Computed values

r2SCAN predicts that monoclinic LiHTe (#11) (remark: doubtful: it relaxed to a cell whose proportions differ from the given one's by over 8%) has a conduction-band effective mass of 0.43 m_0.
AM05 predicts that orthorhombic Rb2GeAs2 (#72) has a conduction-band effective mass of 0.17 m_0.
HSE06 gives Zr3CuAu2Ga3Sn3 (P-1) (-3% biaxial strain in the (010) plane, other dimensions held) a N(E) within ~0.4 eV of E_F of 0.296 states/eV per atom, a strain-induced change in total energy of 30.02 meV atom⁻¹ and a half-trace of the in-plane stress tensor (compression negative) of -9.244 GPa.
rVV10 gives orthorhombic VMo2TaS8 (#25) a calculated band-gap energy of 0.00 eV.
LDA predicts that orthorhombic MgB2C2 (#58) has a calculated minimum direct band gap of 1.692 eV.
PET-OMAD-S (machine-learned potential) predicts that monoclinic K2CdBr3Cl (#8) has a ΔH_f of -1.50 eV per atom.
BEEF-vdW predicts that tiemannite (HgSe) (-2% biaxial strain in the (110) plane) has a calculated band-gap energy of 0.00 eV. Experimentally, unstrained HgSe (F-43m) has a band gap of 0.0 eV (zero-gap material).
r2SCAN gives hexagonal Ga2S3 a static dielectric constant κ of 9.3. Experiment gives Ga2S3 (γ, F-43m) a static permittivity of 7.5 (298 K, infrared reflectivity).